Calculated properties

Within LAK on r2SCAN geometries, a Zn atom (bonded to 4 O at 1.91 to 2.06 Å) (the higher in coupling of 2 such) in a-In–Ga–Zn–O with cation ratio In:Ga:Zn = 1:1:2 (quenched, defect-free, sample ID 7) (remark: such values missed their lab check; a learned potential made the glass) is found to have a quadrupole coupling C_Q of ⁶⁷Zn of 31.7 MHz. Within HSE06 on r2SCAN geometries, a Zn atom (bonded to 4 O; 2.78 Å from the defect) at interstitial H (charge -1; as a hydroxyl; nearest metals Ga at 2.3 Å, Zn at 2.3 Å, Zn at 2.6 Å, Zn at 2.7 Å and Zn at 2.8 Å) in a-In–Ga–Zn–O with cation ratio In:Ga:Zn = 1:3:6 (remark: such values missed their lab check; a learned potential made the glass; metals trap two of the electrons, and in HSE06 such forms are almost never as stable as charge +1) is found to have a quadrupole coupling C_Q of ⁶⁷Zn of 26.0 MHz. A Zn atom (bonded to 4 O at 1.95 to 2.03 Å) in amorphous oxide of Ga and Zn in the atomic ratio 1:1 (quenched, defect-free, sample ID 5) was studied in r2SCAN with semicore states (remark: such values missed their lab check; a learned potential made the glass), where its quadrupole coupling C_Q of ⁶⁷Zn equals 21.8 MHz. A Zn atom (bonded to 4 O; 2.40 Å from the defect) at interstitial H (charge -1; as a hydroxyl; nearest metals Zn at 2.3 Å, Zn at 2.3 Å, Ga at 2.4 Å, Zn at 2.4 Å and Zn at 2.6 Å) in amorphous oxide of Ga and Zn in the atomic ratio 1:5 was studied in HSE06 on r2SCAN geometries (remark: such values missed their lab check; a learned potential made the glass; it may ionize in a larger cell; metals trap two of the electrons, and in HSE06 such forms are almost never as stable as charge +1), where its quadrupole coupling C_Q of ⁶⁷Zn equals 15.6 MHz. A Zn atom (bonded to 4 O; to 5 O without the defect; 2.68 Å from the defect) at interstitial H (charge -1; as H on metal; nearest metals Zn at 1.6 Å, Zn at 1.8 Å, Zn at 2.7 Å, Zn at 3.0 Å and Ga at 3.1 Å) in amorphous In-Ga-Zn oxide (In:Ga:Zn = 1:1:4) was studied in HSE06 on r2SCAN geometries (remark: such values missed their lab check; a learned potential made the glass; usually not the lowest form at this charge), where its quadrupole coupling C_Q of ⁶⁷Zn equals -23.9 MHz. A Zn atom (bonded to 5 O; 2.09 Å from the defect) at an O vacancy (charge +2; the missing O was bonded to 1 In and 3 Zn; nearest metals Zn at 2.0 Å, Zn at 2.1 Å, Zn at 2.5 Å, In at 2.8 Å and In at 2.9 Å) in amorphous In-Zn oxide (In:Zn = 1:2) was studied in DFT-r2SCAN (remark: such values missed their lab check; a learned potential made the glass; includes a lasting rearrangement of the glass), where its quadrupole coupling C_Q of ⁶⁷Zn equals 17.3 MHz and its field-gradient asymmetry η equals 0.28. A Zn atom (bonded to 3 O and 1 H; to 4 O without the defect; 1.92 Å from the defect) at an O vacancy holding two H (charge 0; as two H on metals; the missing O was bonded to 1 Ga and 3 Zn; nearest metals Zn at 2.0 Å, Ga at 2.2 Å, Zn at 2.3 Å, Zn at 2.3 Å and Ga at 3.3 Å) in amorphous Ga-Zn oxide (Ga:Zn = 1:2) was studied in HSE06 on r2SCAN geometries (remark: such values missed their lab check; a learned potential made the glass), where its quadrupole coupling C_Q of ⁶⁷Zn equals 38.7 MHz. A Zn atom (bonded to 4 O at 1.85 to 2.00 Å) in amorphous oxide of Ga and Zn in the atomic ratio 2:1 (quenched, defect-free, sample ID 4) was studied in LAK on r2SCAN geometries (remark: such values missed their lab check; a learned potential made the glass), where its quadrupole coupling C_Q of ⁶⁷Zn equals -16.8 MHz. A Zn atom (bonded to 4 O; 3.03 Å from the defect) at an O vacancy holding one H (charge +1; as H on metal; the missing O was bonded to 2 In and 1 Ga; nearest metals Ga at 1.9 Å, In at 1.9 Å, In at 2.5 Å, Ga at 2.9 Å and Zn at 3.0 Å) in amorphous In-Ga-Zn oxide (In:Ga:Zn = 2:3:1) was studied in LAK on r2SCAN geometries (remark: such values missed their lab check; a learned potential made the glass; the sign means little, as η is near 1), where its quadrupole coupling C_Q of ⁶⁷Zn equals -22.9 MHz. A Zn atom (bonded to 4 O; 3.49 Å from the defect) at an O vacancy with one H 2.3 Å away (charge +1; as H on metal; the missing O was bonded to 1 In, 1 Ga and 1 Zn; the metals nearest to the vacant site are In at 2.1 Å, Zn at 2.4 Å, Ga at 3.3 Å, In at 3.5 Å and Zn at 3.7 Å) in InGaZnO₄ (amorphous, low density, 5.24 g/cm³) was studied in DFT-r2SCAN (remark: such values missed their lab check; a learned potential made the glass; includes a lasting rearrangement of the glass), where its quadrupole coupling C_Q of ⁶⁷Zn equals 23.8 MHz and its field-gradient asymmetry η equals 0.87. A Zn atom (bonded to 4 O; 3.10 Å from the defect) at interstitial H (charge +1; as a hydroxyl; nearest metals Ga at 2.4 Å, Ga at 2.6 Å, Ga at 2.8 Å, In at 3.1 Å and Zn at 3.1 Å) in amorphous In-Ga-Zn oxide (In:Ga:Zn = 2:1:1) was studied in DFT-r2SCAN (remark: such values missed their lab check; a learned potential made the glass), where its quadrupole coupling C_Q of ⁶⁷Zn equals -28.1 MHz and its field-gradient asymmetry η equals 0.77. A Zn atom (bonded to 4 O; 2.69 Å from the defect) at an O vacancy holding one H (charge -1; as H on metal; the missing O was bonded to 1 In, 1 Ga and 1 Zn; nearest metals Zn at 1.7 Å, Ga at 1.7 Å, In at 2.3 Å, In at 2.8 Å and Zn at 3.2 Å) in a-In–Ga–Zn–O with cation ratio In:Ga:Zn = 2:1:3 was studied in HSE06 on r2SCAN geometries (remark: such values missed their lab check; a learned potential made the glass; it may ionize in a larger cell; metals trap two of the electrons, and in HSE06 such forms are almost never as stable as charge +1), where its quadrupole coupling C_Q of ⁶⁷Zn equals 24.3 MHz.